DFT results

Within r2SCAN0, Ge<sub>7</sub>Se<sub>6</sub>Te (space group C2/m, monoclinic) (remark: doubtful) is found to have a calculated energy gap of 0.83 eV. Within MN12-SX, MgTaCo<sub>2</sub> intermetallic (space group Fm-3m, cubic) (in the MgTaIr<sub>2</sub> lattice) is found to have a calculated energy gap of 0.00 eV. zinc gallium iron oxide (Zn<sub>3</sub>GaFeO<sub>6</sub>) (space group R3m, rhombohedral) was studied in EV93, where its calculated energy gap equals 0.00 eV. Within DD-r2SCANH, C6H6O7 (space group P212121) (at 1.5 GPa) is found to have a calculated energy gap of 8.80 eV.